Calculated properties

- monoclinic Ta4NiIr7 intermetallic in C2/m, No. 12, +1% equibiaxial strain in (001): r2SCAN atomic volume 15.1 Å³ per atom
- rhombohedral lead tin sulfide Pb3SnS4 in R-3m, No. 166, +1.2% equibiaxial strain in (0001): HSE06 atomic volume 26.4 Å³ per atom
- trigonal CPb2Si in P3m1, No. 156: r2SCAN (remark: without LO-TO splitting) highest optical phonon frequency at Γ 792 cm⁻¹
- rhombohedral ordered Ga2Se0.5Te2.5 in R-3m, No. 166, in the Sb4SeTe5 lattice: r2SCAN+rVV10 electronic density of states near the Fermi level (within about 0.2 eV) 0.605 states/eV per atom
- HgZn3O4 in P-4m2: HSE06 atomic volume 13.1 Å³ per atom
- InAlBAs3 in Pmn21, on the lattice of InAlBP3: r2SCAN mean distance to the closest neighbouring atom 2.206 Å, d_avg (As site to first-shell neighbours) 2.236 Å
- monoclinic BrFI2 in C2/m, No. 12: PBEsol+D3 (remark: doubtful: it relaxed to a cell whose proportions differ from the given one's by over 8%) mh* (harmonic average over directions) 0.889 mₑ, highest Gamma-point phonon wavenumber of the calculated cell 394.6 cm⁻¹
- rhombohedral bismuth gallium fluoride BiGaF6 in R-3, No. 148, -0.5% equibiaxial strain in (11-20): PBEsol strain energy per atom 0.135 meV per atom, mean biaxial stress (tension positive) -0.284 GPa
- YZrN2 in P4/mmm: PBEsol Debye characteristic temperature from elastic data 682.6 K
- In2Al3As2Sb3 in Imm2: HSE06 computed energy band gap 1.22 eV
- half-Heusler NiSbTi: r2SCAN ΔHf -0.56 eV atom⁻¹
- orthorhombic GeO8Si2Sn in Cmmm, No. 65: LDA computed energy band gap 2.89 eV